| Formula | Symmetry | Case | Method | Remark | Result |
|---|---|---|---|---|---|
| (100) IrAsTe surface | #31 | 17.7 Å thick layer | PET-OMat-S+D3(BJ) (machine-learned potential) | - | surface formation energy 1.66 J/m² |
| 2H-TaSe2 | #194 | Zr_Ta, on 1 of 8 sublattice sites | rVV10 | - | DOS near EF (about ±0.4 eV) 0.635 states/eV per atom |
| Ti3MoIr2 | #65 | - | DFT (PBEsol) | - | DOS near EF (about ±0.2 eV) 0.436 states/eV per atom |
| (100) SrMg2Zn2 surface | #139 | 6.6 Å thick layer | HSEsol | - | electron work function 3.23 eV |
| (110) cubic Ca2Sn surface | #225 | 10.6 Å thick layer | PBEsol+D3(BJ) | doubtful: it includes the strain energy of another functional's geometry | surface formation energy 0.92 J/m² |
| Pd3Bi | Pmma | - | AM05 | - | DOS near EF (about ±0.4 eV) 0.532 states/eV per atom |
| La2ZnPtO6 | R-3 | neutral O vacancy, 30-atom cell | SCAN0 | - | calculated maximum gap around the Fermi energy 3.683 eV; calculated occupied-unoccupied gap 3.683 eV |
| (010) TiTa2Se4 surface | #12 | 8.5 Å thick layer | HSE06 hybrid DFT | - | maximum site-projected spin moment 1.460 μ_B |
| (11-20) Sr2SbBr surface | #166 | 9.5 Å thick layer | HSE06 hybrid DFT | - | average nearest-neighbor distance 3.140 Å; film thickness t from the outermost nuclear positions 7.700 Å; minimum nearest-neighbour distance 3.111 Å |
| TiTa2Nb6 | C2/m | neutral Ta vacancy, 36-atom cell | HISS | - | DOS near EF (about ±0.4 eV) 1.057 states/eV per atom |
| (001) Ca2NF surface | #227 | 9.9 Å thick layer | r2SCAN meta-GGA | - | ionization potential (IP) 2.95 eV |
| Ba2Sr6Ca | #12 | - | r2SCAN+SOC | - | DOS near EF (about ±0.2 eV) 1.288 states/eV per atom |
| Cu6InSi | #25 | neutral Si_Cu (site 4 of 4), cell size N_atoms = 32 | r2SCAN meta-GGA | - | average outward relaxation of the first-neighbor shell around the defect 0.051 Å; max. displacement of host atoms 0.349 Å |
| (001) Mn2VS4 surface | #12 | 10.4 Å thick layer | DFT (PBEsol) | - | total magnetic moment per atom 0.78 μ_B/atom |
| A15 Cr3Si | - | Co_Cr, on 1 of 24 sublattice sites | MACE-MPA-0 (machine-learned potential) | - | substitutional energy 0.44 eV |
| BaAu6Ge | R-3m | (11-20) surface, 10.2 Å film | MACE-MPA-0 (machine-learned potential) | - | surface formation energy 0.60 J/m² |
| (100) Ge5Si3C2 surface | #44 | 7.2 Å thick layer | rev-vdW-DF2 | - | electron work function 4.69 eV |
| Ba2MgCu2 | #127 | neutral V_Ba, cell size N_atoms = 40 | N12 | - | DOS near EF (about ±0.4 eV) 0.650 states/eV per atom |
| (11-20) CdS surface | #160 | 6.2 Å thick layer | PET-OMAD-S+D3(BJ) (machine-learned potential) | - | surface formation energy 0.65 J/m² |
| Ga2SeS | R3m | Cl substituting for Se, 1 in 7 | r2SCAN+D3(BJ) | - | substitutional energy 1.16 eV |
| (11-20) CsKCd2Sb2 surface | #164 | 7.2 Å thick layer | r2SCAN meta-GGA | - | calculated band gap 0.76 eV |
| KAg3F6 | Cmmm | - | PET-MAD-S 1.6 (machine-learned potential) | - | formation enthalpy -1.63 eV/atom |
| ZrTiAs2 | #160 | neutral V_Ti, pure-element reservoirs, 28-atom supercell | DFT (PBEsol) | - | energy of formation 2.70 eV |
| Hg5ZnS6 | #156 | neutral V_S (site 6 of 6), cell size N_atoms = 36 | r2SCAN meta-GGA | - | average outward relaxation of the first-neighbor shell around the defect -0.153 Å; max. displacement of host atoms 1.158 Å |